Calculated properties

According to PBEsol on HSE06 geometries, Zn on Ga's site next to Zn on Ga's site in InGaZnO4 [P2/m] (Ga and Zn ordered in rows, charge +1, spin 3/2, about Cs symmetry, nucleus: In with 6 O at 2.15 to 2.23 Å, 6.59 Å from the atom with the most spin) (remark: a mean over unlike nuclei or directions) has a quadrupole coupling eQVzz/h of ¹¹⁵In of 177 MHz and a net spin on the atom (in its Voronoi cell) of 0.000 electrons.
At the RPBE//rev-vdW-DF2 level, the reaction Ru(cymene)(tmm)* → Ru(cyclo[C(CH(CH3)2)CHCHC(CH2)CHCH])(tmm)* + H* on Ru(0001) precovered with 10.1 H per nm² (1.59 nm² cell, cymene: p-cymene, tmm: trimethylenemethane) (remark: the search may have missed a lower arrangement of the layer) shows an energy of the transition state less that on the clean surface, both relative to the gas of 0.34 eV.
According to PBEsol ΔSCF on r²SCAN+rVV10 geometries, a Si atom (in C4H12NSi; bonded to N and 2 C, and to O of the surface) of reacted SiMe2(NMe2)2 (split into C4H12NSi (on Hf and O) and C2H6N (on Hf)) on bare monoclinic HfO2(-111) (coverage 0.76 per nm²) (remark: not checked against measurements; other products may be lower) has a core-level Si 2p3/2 binding-energy shift (relative to Si bonded to 2 N and 2 C in gaseous SiMe2(NMe2)2) of 0.79 eV.
According to rev-vdW-DF2, SiI3_ads on molybdenum (110) (remark: some starts fell apart, so it may be short-lived) has a shortest bond from adsorbate I to surface Mo of 2.82 Å and a longest I-Si bond length within the adsorbate of 2.88 Å.
At the r²SCAN+rVV10 level, SiH3(NEt2) adsorbed on fluorinated α-Al2O3(0001), with 15.3 bridging F per nm² (undissociated, 0.73 molecules/nm²) shows a net Bader charge on the adsorbate of 0.04 e and a vacuum level shift on adsorption of -0.06 eV.
According to r²SCAN+rVV10, one triplet O2 molecule in porous organosilicate glass (SiCOH) with a CH3:Si ratio of 2:3 (Si27C18O45H54 model) (bottleneck of one cell, d(center–nearest atom) = 2.62 Å in the unperturbed host, guest–host d_min = 2.75 Å for O···H) (remark: not checked against measurements; the glass is a bond-switching model; the search can miss sites where the gas takes an electron or reacts; a lower path may be missing; the top is approximate, as no saddle converged) has a barrier to permeation (highest point of the easiest path through the glass, relative to the free gas) of -0.18 eV, a barrier to diffusion (highest point of the easiest path through the glass, relative to the lowest site) of 0.04 eV and a zero-point correction to the barrier to permeation of 0.01 eV.
According to ωB97M(2)//PBE0-D3(BJ), the gas-phase reaction RuCp(SiH3)(CO)2 → Ru(SiH3)(CO)2 + Cp (remark: not checked against measurements; far from the other functionals) has a bond dissociation enthalpy at 298 K of 507.7 kJ/mol.
At the optB88-vdW//rev-vdW-DF2 level, the step Co(CH3N(CH2)CH2CH2N(CH3)CH3)* → Co* + CH3N(CH2)CH2CH2N(CH3)CH3* on the Al/Co-terminated CoAl(110) surface (remark: the same calculation in rev-vdW-DF2 missed its lab check; the program warned about an electronic state; DFT didn't follow the whole path; the saddle is mainly another motion than the bond's breaking) shows an activation barrier from the adsorbed reactant of 1.42 eV.
According to ωB97M-V/SMD//B3LYP-D4 with no outer waters, the aqueous [RuF2(H2O)4]²⁺ ion (octahedral, S = 1) has a Wiberg bond order from Ru to F of 0.68 and a Wiberg bond order from Ru to water of 0.41.
At the r²SCAN level, an O atom (of a hydroxyl; neighbours Ga at 1.88 Å (which has 4 O), In at 2.14 Å (6 O); H at 0.973 Å; 0.97 Å from the defect) at interstitial H (charge +1; as a hydroxyl; nearest metals Ga at 2.4 Å, Ga at 2.6 Å, In at 2.7 Å, Ga at 2.9 Å and Ga at 3.6 Å) in amorphous In-Ga oxide (In:Ga = 1:5) (remark: such values missed their lab check; a learned potential made the glass; the sign means little, as η is near 1) shows a quadrupole coupling C_Q of ¹⁷O of -6.02 MHz and a field-gradient asymmetry η of 1.
According to scalar-relativistic LDA, an isolated Zn⁰–Zr⁰ atom pair (lowest electronic state found, relative to the separated-atom limit) (remark: not checked against measurements) has an interaction energy (1.3 Å apart) of 34.49 eV, an interaction energy (1.4 Å apart) of 22.71 eV, an interaction energy (1.5 Å apart) of 14.99 eV, an interaction energy (1.6 Å apart) of 9.825 eV, an interaction energy (1.8 Å apart) of 3.868 eV and an interaction energy (2 Å apart) of 1.026 eV.
According to r²SCAN+rVV10, the band of the twist of NH2 bonded to Hf and N (mixed with the rock of NH2 bonded to Hf and N; bend of NH bonded to Hf and N; one mode per cell) at the reacting site after the step O-HfCl3* + N2H4 → O-HfCl2(NHNH2)* + HCl (earlier: HfCl4 binds at O-H and loses Cl as HCl) on α-cristobalite SiO2(101) with 4.9 single silanols per nm² (1.6 nm² cell) (remark: not checked against measurements; the product may have lower forms) has an infrared intensity (per cell, field normal to the surface) of 5.9 km/mol.